With HISS, we obtain for Al on Si's site near the interface of SiO2 on Si0.75Ge0.25(001) strained to Si (1.3 Å into the amorphous SiO2 from interface 1, at a site bonded to 4 O, Fermi level at the VBM of Si0.75Ge0.25, against fcc Al and Si) (remark: one site in one model; a hybrid's energy for a metal is a doubtful reference; not checked against measurements) a defect formation energy in charge state -1 of 0.22 eV.
Calculations on a Br atom (bonded to Ga; accepting 2 H bonds from O; one of 3 alike) of intact adsorbed GaBr3 on α-Al2O3 (0001) (hydroxylated, bridging OH: 15.3 nm⁻²) (surface concentration Γ = 0.73 nm⁻²) with r²SCAN on r²SCAN+rVV10 geometries yield a Br Bader charge (ground state) of -0.53 e, a final-state Bader charge of Br, including the core-hole charge of 0.15 e, a ΔN_Bader of the adsorbate (core-hole state minus ground state, overestimates charge transfer) of 0.14 and a max–min spread in initial-state Br 3d5/2 chemical shifts among like atoms of 0.26 eV.